| Compound | Space group | System | Theory | Result | measured |
|---|---|---|---|---|---|
| (11-1) Ir3Ti4 surface | P-1, no. 2 | - | r²SCAN | E_vac − EF 3.7 eV | - |
| OsLa2NaO6 | P21/c, no. 14 | - | Meep, on r²SCAN with the gap of HSE06 | polarization extinction ratio (PER) of the wire grid at 193 nm 6.7 dB; WGP transmittance at 193 nm 66 % | - |
| BaAgSeF | P4/nmm | - | r²SCAN | E_form -2.3 eV atom⁻¹ | - |
| Rh6VMg5 | Cmmm, no. 65 | - | r²SCAN | compression modulus 141 GPa | - |
| InNaK2As2 | Ibam, no. 72 | - | r²SCAN+rVV10 | compression modulus 25 GPa | - |
| InZnAsTe | R3m, no. 160 | - | Boltzmann equation in r²SCAN | proportion of κL due to wave-like phonon tunnelling at 300 K (Boltzmann equation, r2SCAN) 0.53 %; κL anisotropy (max/min) at 300 K from the r²SCAN phonon BTE 1.25; minimum principal component of κph(300 K) from the BTE at the r²SCAN level 10.14 W/m·K; average phonon broadening relative to mode frequency at 300 K from the BTE with the r2SCAN functional 1.53 %; κl,avg at T = 300 K (r²SCAN) 11.8 W/m·K | - |
| (131) Au3Ag2Mg surface | Cmmm, no. 65 | - | r²SCAN | E_vac − EF 4.5 eV | - |
| Os2Th4Br3 | P-3m1, no. 164 | - | vdW-DF-cx | E_form -0.9 eV atom⁻¹ | - |
| CuMg2GaTe4 | I-42m | - | r²SCAN+rVV10 | net magnetic moment μ 0.0 μB/atom | - |
| LiFeSi | P21/m | double counting: fixed, bands: r2scan, kelvin: 600, wavelength: 5000 | r²SCAN+DMFT at 600 K with a fixed double counting | PM-phase bandgap Eg in the DMFT calculation of optical spectra 0.0 eV; reflectance at a wavelength of 5000 nm from dynamical mean-field theory 83 %; DMFT absorption coefficient at 5000 nm 26.2 per μm; conductivity spectral weight from 0 to 0.5 eV in DMFT, normalised to its band-theory value 80 %; DMFT solar absorptance of a flat surface 47.3 %; visible light transmittance of a 10 nm metal film (DMFT) 28 % | - |
| (210) Zn2Hg2TeS3 surface | C2, no. 5 | - | r²SCAN+rVV10 | specific surface energy 0.4 J/m² | - |
| Zn2MgSe3 | Cc, no. 9 | - | DD-r²SCANH with spin-orbit coupling | calculated band gap 3.2 eV | - |
| 3R-calcium digermanide | R-3m, no. 166 | - | r²SCAN | calculated band gap 0.0 eV | - |
| AgZnInTe3 | C222 | - | r²SCAN | density 5.78 g cm⁻³; energy above the convex hull of competing phases 15 meV/atom; atomization energy per atom 2.68 eV atom⁻¹ | - |
| bismuth telluride | R-3m, no. 166 | - | HSE06+D3 | calculated direct band gap 0.63 eV; calculated band-gap energy (incl. SOC) 0.17 eV; density 8.21 g cm⁻³; energy above the convex hull of competing phases -59 meV/atom | smallest direct gap 0.18 eV, band gap 0.14 eV (300 K, optical absorption), density 7.73 g/cm³ (tetradymite) |
| tin disulfide | R-3m, no. 166 | - | an optimally tuned hybrid with spin-orbit coupling | calculated band gap 2.5 eV | SnS2 (2H, P-3m1): band gap 2.2 eV (indirect) |